First-principles data

atomic fluorine adsorbed on suspended monolayer 2H-MoS$_2$ subjected to 4% equibiaxial tension was studied in dielectric-dependent range-separated hybrid r2SCAN, where its preferred charge state when the Fermi level lies at the middle of the band gap equals 1 e, its maximum stable defect charge q$_{max}$ equals 1 e and its lowest accessible stable charge state q equals -1 e.

Within r2SCAN+rVV10, P substituting for Se in an isolated 2H-WSe$_2$ monolayer biaxially compressed by 2% is found to have a preferred charge state when the Fermi level lies at the middle of the band gap of -1 e.

intralayer Pt interstitial in free-standing monolayer 2H-MoTe$_2$ was studied in HSE, where its preferred charge state when the Fermi level lies at the middle of the band gap equals 0.00 e, its maximum stable defect charge q$_{max}$ equals 1 e and its lowest accessible stable charge state q equals -1 e.